Simulation summary

formula & space group & theory & result \\
\hline
(001)-oriented Ga3 N20 O56 Sc1 surface & I-4 & r2SCAN+rVV10 & surface energy per unit area 0.2 J m⁻² \\
Li2Cd2O3 & R-3m & r2SCAN & incompressibility 122 GPa \\